Calculated properties

Crystal  Symmetry  Case  Method  Remark  Result
Pd2CuIn  I4/mmm  neutral point defect Pd_{Cu}, supercell of 32 atoms  HSE06  -  density of states within about 0.4 eV of the Fermi energy 0.206 states/eV per atom
Mn2Co4SnPb  P4/mmm  -  r2SCAN+rVV10  -  volume 13 A^3/atom
(110)-oriented Cr2Rh3Zn surface  P4/mmm  6.3 Å thick film  r2SCAN  doubtful  surface formation energy 1.9 J m-2
Ca5RhPd4  P4/mmm  (110) surface, 9.9 Å film  PBEsol  -  surface formation energy 0.9 J m-2
Sn2O3  R-3  sheet, 2 layers  optB86b-vdW  -  VBM depth below vacuum 5.5 eV
VPtS2Se2  C2/m  2D form, 1L  r2SCAN+D3(BJ)  -  density of states within about 0.2 eV of the Fermi energy 0.244 states/eV per atom; spin polarization ratio near the Fermi energy 71.37 %; maximum spin magnetic moment on a single atom 1.207 μ_B
ZnCoTe2O6  P21/c  -  MACE-MPA-0 (machine-learned potential)  -  Hill shear modulus 38.68 GPa; VRH-averaged elastic modulus E 102.2 GPa; maximum phonon frequency at Γ (simulation cell) 650.6 1/cm; formation energy referenced to the Pnma phases of CoTeO3 and ZnTeO3 5.355 meV per atom; isotropic Poisson ratio (VRH) 0.322; longitudinal acoustic velocity (polycrystalline average) 4.854 km s⁻¹
CsRbLi2Br4  Imm2  -  PBEsol  -  mass per unit volume 3.595 g cm⁻³; mean NN distance 2.759 Å; lattice parameter a 4.306 Å; unit-cell parameter b 7.502 Å; c 15.78 Å; mean Rb–neighbor distance (16 nearest neighbors) 3.954 Å
HfVS2Se2  C2/m  -  PBEsol+DMFT  -  largest persistent d-electron local moment in the paramagnet 1.045 μ_B; instantaneous d-shell moment (maximum over sites) 1.988 μ_B; effective mass enhancement 1.950
(110)-oriented Ir3Ni surface  P4/mmm  7.6 Å thick film  WC  -  density of states within about 0.2 eV of the Fermi energy 1.587 states/eV per atom
KLa2TaO6  C2/m  neutral K vacancy, 40-atom cell, from the pure elements  PBEsol  -  E_form 3.9 eV
MgCu2P2O8  P1  point defect Ge_{P} (site 2 of 2), 1 of 8 replaced  HSE06  -  calculated largest spacing between adjacent energy levels near the Fermi level 1.819 eV; calculated energy gap between occupied and unoccupied states 1.819 eV; net spin magnetisation per cell 1 μ_B; maximum spin magnetic moment on a single atom 0.802 μ_B